Relaxed structures from a DFT study of Mn on Al's site at the As core of the perfect 60° dislocation in AlAs (F-43m)

They can include metastable forms and reference structures, such as a clean host or a free molecule. Learned potentials proposed many of the starting structures, and made any amorphous part.

The defect in the dipole's cell (Al287As288Mn, charge +1, net moment 3 μB), relaxed in r2SCAN:
576
Lattice="18.933 -19.7561 -0.9002 22.6942 19.7561 0.4501 0 0 16.0645" pbc="T T T"
As 24.814 -0.431 -0.256
As 23.015 -3.702 -0.003
Al 18.321 -2.867 -0.012
Al 25.326 -2.864 -0.002
Al 23.187 -6.166 0.13
As 16.075 -3.739 0.085
As 20.686 -16.874 0.194
Al 23.061 -16.047 0.177
As 23.212 -13.573 0.223
Al 25.567 -12.765 0.24
As 25.62 -10.271 0.221
Al 20.94 -9.452 0.216
As 20.878 -6.988 0.156
As 27.97 -6.908 0.189
Al 16.26 -6.189 0.226
Al 30.31 -5.984 0.245
As 30.357 -3.418 0.156
Al 16.144 -16.053 0.261
As 16.294 -13.597 0.323
Al 18.597 -12.747 0.26
As 18.634 -10.286 0.265
Al 27.961 -9.427 0.26
Al 14.069 -9.499 0.383
As 14.005 -7.07 0.39
Al 11.642 -3.069 0.448
Al 32.904 -2.758 0.447
As 11.183 -0.69 0.4
As 11.781 -10.313 0.506
Al 9.449 -6.389 0.614
As 40.521 -0.436 0.588
Al 35.983 0.433 0.638
As 7.134 -7.071 0.722
As 9.447 -3.998 0.743
As 33.588 -0.363 0.7
As 36.531 2.852 0.777
Al 5.169 -2.845 0.868
Al 32.191 3.938 0.946
Al 34.491 7.031 0.896
As 5.794 -0.431 1.041
Al 1.277 0.442 1.008
As 32.171 6.338 1
Al 8.209 0.398 1.07
As 8.872 2.796 1.136
As 29.929 3.105 1.063
Al 29.841 10.271 1.101
As 11.335 6.036 1.248
Al 27.58 7.073 1.172
As 13.676 9.471 1.25
As 27.54 9.496 1.195
Al 11.367 3.497 1.279
As 25.325 6.185 1.297
Al 13.667 6.954 1.311
As 20.683 9.453 1.329
Al 16.024 10.287 1.313
Al 22.99 10.292 1.295
As 16.093 12.773 1.312
As 23.048 12.751 1.323
Al 18.454 13.574 1.347
Al 25.353 13.608 1.277
As 16.253 2.858 1.449
Al 25.456 3.74 1.361
As 18.414 6.163 1.376
Al 20.724 6.991 1.362
As 18.668 16.038 1.403
As 25.542 16.063 1.354
Al 21.048 16.889 1.399
As 23.213 2.86 1.466
Al 18.564 3.7 1.469
As 14.439 -0.506 1.613
As 21.347 -0.434 1.732
As 28.26 -0.365 1.739
Al 16.682 0.413 1.67
Al 23.614 0.424 1.712
As 19.508 -3.708 2.018
As 26.615 -3.648 2.049
Al 21.79 -2.873 1.977
Al 30.256 0.913 2.012
Al 14.925 -2.912 2.087
Al 28.963 -2.761 2.098
Al 19.564 -16.037 2.21
Al 22.058 -12.743 2.232
As 22.107 -10.272 2.226
Al 24.434 -9.449 2.219
As 17.417 -7.007 2.234
As 24.397 -6.97 2.153
Al 19.701 -6.166 2.158
Al 26.725 -6.129 2.175
As 17.232 -16.902 2.254
As 19.73 -13.574 2.26
Al 15.197 -12.748 2.345
As 29.123 -10.311 2.284
Al 17.491 -9.46 2.279
As 31.483 -6.879 2.279
As 15.207 -10.308 2.378
Al 12.868 -6.297 2.423
Al 33.867 -6.131 2.415
As 12.759 -3.88 2.429
Al 10.629 -9.548 2.533
As 34.04 -3.651 2.461
Al 36.48 -2.865 2.515
As 10.601 -7.142 2.593
As 37.05 -0.442 2.63
Al 39.429 0.421 2.605
Al 32.666 0.691 2.748
Al 6.044 -6.226 2.751
Al 8.432 -3.109 2.781
Al 35.527 3.776 2.804
As 6.125 -3.789 2.855
As 33.233 3.059 2.926
As 35.598 6.202 2.882
As 2.321 -0.411 3.029
Al 4.696 0.448 3.042
Al 31.032 7.096 3.028
As 9.001 -0.73 3.088
As 5.253 2.877 3.098
Al 7.677 3.65 3.138
Al 28.776 3.897 3.099
As 30.995 9.504 3.087
As 7.788 6.137 3.161
As 28.739 6.305 3.162
Al 10.159 6.921 3.235
Al 12.509 10.346 3.239
Al 26.409 10.309 3.219
As 12.665 2.755 3.325
As 14.885 6.144 3.339
Al 24.173 7.009 3.311
As 17.194 9.455 3.328
As 24.124 9.459 3.296
Al 19.525 10.276 3.338
As 26.436 12.748 3.27
Al 21.923 13.582 3.34
As 26.605 2.904 3.371
Al 14.998 3.662 3.42
As 21.889 6.162 3.373
Al 17.218 6.979 3.372
As 19.594 12.742 3.352
As 22.134 16.042 3.402
Al 24.472 16.916 3.373
Al 13.157 0.312 3.515
As 19.765 2.865 3.499
Al 22.047 3.707 3.462
As 17.883 -0.433 3.72
Al 20.154 0.421 3.71
Al 27.039 0.492 3.701
As 24.811 -0.431 3.762
As 23.013 -3.702 4.015
Al 18.333 -2.867 4.011
Al 25.324 -2.863 4.015
Al 23.186 -6.167 4.148
As 16.09 -3.74 4.112
As 20.673 -16.872 4.216
Al 23.041 -16.034 4.209
As 23.206 -13.565 4.244
As 25.619 -10.27 4.237
Al 20.939 -9.454 4.234
As 20.876 -6.988 4.175
As 27.971 -6.912 4.204
Al 16.266 -6.189 4.246
As 30.358 -3.42 4.171
Al 16.148 -16.056 4.278
As 16.295 -13.598 4.341
Al 25.562 -12.762 4.261
Al 18.598 -12.749 4.278
As 18.632 -10.287 4.284
Al 27.961 -9.432 4.275
Al 30.31 -5.986 4.261
As 11.113 -0.673 4.331
Al 14.073 -9.505 4.403
As 14.014 -7.078 4.415
Al 11.616 -3.055 4.436
As 11.786 -10.321 4.515
Al 32.907 -2.76 4.463
Al 9.451 -6.4 4.623
As 40.491 -0.437 4.611
As 7.133 -7.076 4.733
As 9.437 -4.011 4.744
As 33.596 -0.365 4.714
Al 35.992 0.431 4.653
As 36.534 2.852 4.794
Al 5.148 -2.848 4.879
Al 34.492 7.025 4.909
Al 1.23 0.449 5.041
Al 32.191 3.937 4.961
As 32.172 6.336 5.014
As 5.729 -0.429 5.069
Al 8.143 0.362 5.06
As 29.929 3.105 5.078
Al 29.84 10.267 5.115
As 8.849 2.766 5.152
Al 27.58 7.07 5.188
As 27.538 9.493 5.21
Al 11.348 3.484 5.291
As 11.328 6.024 5.263
As 25.324 6.183 5.313
Al 13.662 6.947 5.326
As 20.679 9.449 5.345
As 13.672 9.465 5.265
Al 16.02 10.283 5.329
Al 22.986 10.289 5.311
As 23.042 12.748 5.339
As 16.089 12.769 5.328
Al 25.346 13.603 5.292
Al 25.455 3.739 5.377
As 18.409 6.159 5.392
Al 20.72 6.987 5.377
Al 18.449 13.571 5.363
As 18.659 16.036 5.421
As 25.526 16.059 5.371
Al 21.035 16.886 5.419
As 16.245 2.854 5.465
As 23.212 2.859 5.482
Al 18.558 3.695 5.484
As 14.399 -0.509 5.62
Al 16.654 0.405 5.68
Al 23.612 0.423 5.734
As 21.345 -0.435 5.759
As 28.261 -0.366 5.754
As 19.507 -3.707 6.044
Al 21.791 -2.874 5.998
Al 30.259 0.91 6.017
As 26.616 -3.65 6.064
Al 14.914 -2.907 6.097
Al 28.964 -2.762 6.112
Al 19.562 -16.037 6.238
As 22.107 -10.272 6.244
Al 24.435 -9.451 6.238
As 24.398 -6.972 6.17
Al 19.699 -6.165 6.178
Al 26.726 -6.13 6.19
As 17.231 -16.903 6.275
As 19.73 -13.575 6.279
Al 22.058 -12.743 6.257
As 29.122 -10.315 6.3
Al 17.489 -9.458 6.299
As 17.415 -7.003 6.259
As 31.482 -6.882 6.296
Al 15.196 -12.746 6.365
As 15.205 -10.305 6.403
Al 12.862 -6.29 6.433
Al 33.866 -6.133 6.432
As 12.741 -3.868 6.423
Al 10.633 -9.568 6.542
As 34.039 -3.652 6.479
Al 36.479 -2.866 6.536
As 10.607 -7.167 6.592
Al 39.423 0.421 6.636
As 37.046 -0.443 6.654
Al 6.039 -6.239 6.761
Al 8.413 -3.134 6.777
Al 32.668 0.691 6.76
Al 35.526 3.777 6.821
As 6.109 -3.802 6.86
As 33.233 3.06 6.942
As 35.596 6.205 6.901
Al 31.031 7.091 7.043
As 8.943 -0.744 7.073
As 2.286 -0.412 7.052
Al 4.648 0.453 7.064
As 5.24 2.876 7.12
Al 28.776 3.893 7.115
As 30.995 9.498 7.1
Al 7.665 3.647 7.152
As 7.785 6.134 7.177
As 28.739 6.301 7.177
Al 26.406 10.303 7.233
As 12.652 2.751 7.341
Al 10.156 6.917 7.251
Al 24.17 7.005 7.326
As 17.191 9.451 7.344
As 24.12 9.455 7.311
Al 12.507 10.343 7.256
As 26.431 12.742 7.284
As 26.605 2.902 7.386
Al 14.989 3.658 7.435
As 14.88 6.14 7.355
As 21.886 6.158 7.388
Al 17.214 6.975 7.388
Al 19.522 10.273 7.354
As 19.59 12.739 7.369
Al 21.918 13.579 7.357
As 22.126 16.039 7.42
Al 24.459 16.913 7.392
Al 13.132 0.309 7.536
As 19.759 2.862 7.514
Al 22.043 3.703 7.477
As 17.85 -0.432 7.742
Al 20.132 0.416 7.729
Al 27.043 0.492 7.717
As 24.815 -0.433 7.778
As 23.016 -3.703 8.032
Al 18.315 -2.865 8.03
Al 25.327 -2.865 8.032
As 16.065 -3.727 8.136
As 20.678 -16.874 8.24
Al 23.051 -16.042 8.246
As 20.878 -6.989 8.191
As 27.971 -6.912 8.219
Al 23.188 -6.167 8.164
As 30.357 -3.42 8.187
Al 16.145 -16.056 8.296
As 23.209 -13.571 8.266
Al 25.566 -12.771 8.287
Al 18.597 -12.748 8.295
As 18.634 -10.287 8.3
As 25.62 -10.276 8.255
Al 20.94 -9.453 8.251
Al 27.961 -9.432 8.29
Al 16.253 -6.179 8.267
Al 30.309 -5.986 8.276
As 11.06 -0.685 8.308
As 16.295 -13.599 8.358
Al 14.065 -9.489 8.424
As 13.996 -7.055 8.44
Al 11.603 -3.063 8.437
As 11.78 -10.313 8.539
Al 32.904 -2.759 8.479
Al 9.454 -6.451 8.62
As 40.499 -0.437 8.64
As 7.128 -7.092 8.742
As 9.446 -4.072 8.709
As 33.589 -0.363 8.731
Al 35.985 0.433 8.672
As 36.531 2.853 8.811
Al 5.144 -2.862 8.887
Al 34.491 7.031 8.929
Al 8.058 0.402 9.008
Al 32.192 3.938 8.978
As 32.172 6.338 9.032
As 5.691 -0.435 9.076
Al 1.244 0.446 9.085
As 29.929 3.105 9.095
Al 29.836 10.254 9.128
As 8.837 2.77 9.17
Al 27.578 7.064 9.203
As 27.534 9.486 9.224
Al 11.342 3.484 9.308
As 11.325 6.024 9.282
As 25.322 6.18 9.329
Al 13.661 6.946 9.343
As 13.672 9.464 9.282
Al 16.021 10.283 9.346
Al 22.984 10.286 9.327
As 16.09 12.769 9.345
Al 25.343 13.6 9.307
Al 25.454 3.736 9.392
As 18.407 6.155 9.407
Al 20.718 6.985 9.393
As 20.678 9.447 9.361
As 23.04 12.745 9.354
Al 18.451 13.571 9.382
As 18.662 16.036 9.44
As 25.521 16.056 9.386
Al 21.04 16.886 9.444
As 16.238 2.852 9.48
As 23.21 2.857 9.497
Al 18.555 3.69 9.5
As 14.328 -0.495 9.673
Al 16.613 0.402 9.706
Al 23.612 0.421 9.746
As 21.344 -0.437 9.767
As 28.262 -0.366 9.771
Al 21.789 -2.875 10.011
Al 30.257 0.913 10.041
As 19.505 -3.709 10.054
As 26.618 -3.65 10.081
Al 14.887 -2.895 10.126
Al 28.965 -2.761 10.129
As 24.4 -6.972 10.185
Al 19.699 -6.166 10.191
Al 26.727 -6.13 10.206
As 17.229 -16.902 10.292
Al 19.56 -16.035 10.255
As 19.73 -13.573 10.295
Al 22.058 -12.741 10.273
As 22.108 -10.271 10.26
As 29.124 -10.308 10.315
Al 17.489 -9.459 10.313
Al 24.437 -9.45 10.253
As 17.415 -7.005 10.269
As 31.483 -6.878 10.311
Al 15.195 -12.746 10.378
As 15.204 -10.305 10.412
Al 33.867 -6.13 10.448
Al 12.84 -6.261 10.461
As 12.7 -3.825 10.465
As 34.039 -3.65 10.495
Al 10.628 -9.553 10.569
As 10.59 -7.147 10.629
Al 36.478 -2.864 10.553
Al 8.425 -3.248 10.746
As 37.043 -0.441 10.67
Al 39.42 0.422 10.655
Al 6.034 -6.256 10.771
As 9.038 -0.879 10.847
Al 32.666 0.692 10.779
Al 35.525 3.778 10.838
As 6.105 -3.824 10.863
As 35.595 6.205 10.918
As 33.232 3.06 10.959
As 2.336 -0.413 11.085
Al 4.733 0.426 11.137
As 5.267 2.864 11.149
Al 28.776 3.896 11.131
Al 31.031 7.094 11.061
As 30.992 9.503 11.12
Al 7.705 3.621 11.22
As 7.794 6.121 11.199
As 28.739 6.304 11.194
Al 26.403 10.296 11.248
Al 10.158 6.925 11.272
Al 24.169 7.003 11.342
As 24.118 9.452 11.327
Al 12.51 10.348 11.271
As 26.426 12.732 11.297
As 12.647 2.789 11.375
As 26.605 2.903 11.402
As 14.884 6.147 11.373
As 21.885 6.157 11.404
Al 17.218 6.978 11.404
As 17.195 9.454 11.361
Al 19.526 10.275 11.37
As 19.595 12.741 11.386
Al 21.925 13.581 11.375
As 22.14 16.041 11.441
Al 24.479 16.917 11.418
As 19.76 2.861 11.529
Al 14.995 3.665 11.454
Al 22.043 3.702 11.493
Al 13.089 0.363 11.616
As 17.86 -0.436 11.741
Al 20.138 0.416 11.736
Al 27.042 0.492 11.732
As 24.814 -0.432 11.792
As 23.015 -3.703 12.046
Al 18.318 -2.868 12.039
Al 25.326 -2.864 12.047
As 16.07 -3.737 12.137
Al 23.053 -16.038 12.249
As 20.878 -6.988 12.205
As 27.972 -6.909 12.236
Al 23.188 -6.167 12.178
As 30.358 -3.418 12.204
As 20.679 -16.872 12.253
Al 16.144 -16.053 12.312
As 23.212 -13.567 12.279
Al 25.57 -12.765 12.296
Al 18.597 -12.747 12.31
As 18.634 -10.286 12.314
As 25.622 -10.272 12.27
Al 20.94 -9.453 12.266
Al 27.962 -9.429 12.307
Al 16.256 -6.187 12.277
Al 30.31 -5.984 12.293
As 10.932 -0.67 12.318
As 16.294 -13.597 12.372
Al 14.066 -9.496 12.432
As 13.999 -7.064 12.44
Al 11.548 -3.068 12.503
Al 32.904 -2.759 12.496
As 11.78 -10.313 12.557
Al 9.438 -6.416 12.664
As 33.589 -0.363 12.749
As 40.503 -0.435 12.653
Al 35.984 0.434 12.689
As 7.12 -7.082 12.767
As 9.385 -4.025 12.787
As 36.53 2.854 12.827
Al 5.192 -2.84 12.903
Al 34.49 7.031 12.945
As 5.967 -0.485 13.043
Mn 8.539 0.225 12.995
Al 32.191 3.939 12.994
As 32.171 6.339 13.049
Al 1.251 0.444 13.092
As 29.928 3.107 13.111
Al 29.835 10.262 13.148
As 8.941 2.751 13.198
Al 27.578 7.068 13.22
As 27.534 9.49 13.243
Al 11.34 3.554 13.341
As 11.351 6.074 13.302
As 25.323 6.182 13.345
As 13.681 9.483 13.298
Al 22.989 10.289 13.344
Al 25.356 13.603 13.324
Al 25.455 3.738 13.409
As 18.41 6.159 13.424
Al 13.678 6.971 13.362
Al 20.721 6.988 13.409
As 20.682 9.45 13.378
Al 16.028 10.293 13.362
As 23.05 12.748 13.371
As 16.095 12.777 13.361
Al 18.455 13.576 13.397
As 25.561 16.056 13.399
As 16.245 2.855 13.498
As 23.211 2.858 13.513
Al 18.559 3.694 13.517
As 18.666 16.039 13.455
Al 21.044 16.888 13.457
As 14.372 -0.506 13.651
Al 16.641 0.405 13.703
As 21.347 -0.436 13.778
As 28.261 -0.365 13.786
Al 23.613 0.422 13.76
Al 21.789 -2.874 14.025
As 19.506 -3.709 14.066
As 26.617 -3.649 14.097
Al 14.898 -2.912 14.125
Al 28.964 -2.76 14.145
Al 30.256 0.913 14.055
As 24.399 -6.971 14.201
Al 19.7 -6.166 14.205
Al 26.727 -6.129 14.222
As 17.23 -16.901 14.306
Al 19.561 -16.033 14.265
As 19.73 -13.572 14.31
Al 22.058 -12.74 14.285
As 22.108 -10.27 14.275
As 29.125 -10.3 14.335
Al 17.49 -9.46 14.327
Al 24.437 -9.449 14.268
As 17.416 -7.007 14.282
As 31.484 -6.875 14.329
Al 15.195 -12.745 14.393
As 15.205 -10.305 14.425
Al 12.852 -6.288 14.464
Al 33.869 -6.129 14.464
As 12.723 -3.862 14.462
As 34.04 -3.649 14.511
Al 10.626 -9.551 14.585
As 10.592 -7.145 14.648
Al 36.479 -2.863 14.567
As 37.044 -0.441 14.685
Al 39.421 0.423 14.666
Al 6.049 -6.223 14.801
Al 8.441 -3.091 14.84
Al 32.664 0.692 14.795
As 6.136 -3.783 14.904
Al 35.525 3.779 14.853
As 35.595 6.206 14.933
Al 4.814 0.416 15.034
As 33.231 3.061 14.975
As 2.39 -0.415 15.061
As 5.287 2.864 15.135
Al 28.776 3.896 15.149
Al 31.031 7.096 15.078
As 30.992 9.504 15.137
As 9.134 -0.727 15.181
Al 7.717 3.638 15.151
As 7.798 6.134 15.208
As 28.739 6.305 15.211
Al 10.161 6.935 15.287
As 24.125 9.459 15.344
Al 26.411 10.31 15.267
Al 12.511 10.352 15.289
As 26.441 12.749 15.319
As 12.667 2.764 15.371
As 26.605 2.904 15.419
As 14.89 6.149 15.389
As 21.889 6.162 15.421
Al 17.222 6.981 15.422
Al 24.173 7.009 15.359
As 17.197 9.458 15.376
Al 19.528 10.278 15.387
As 19.599 12.744 15.401
Al 21.93 13.585 15.388
As 22.152 16.044 15.449
Al 24.495 16.92 15.415
As 19.764 2.864 15.546
Al 14.997 3.666 15.472
Al 22.046 3.706 15.509
Al 13.181 0.325 15.611
Al 20.145 0.418 15.749
Al 27.042 0.493 15.749
As 17.869 -0.433 15.753
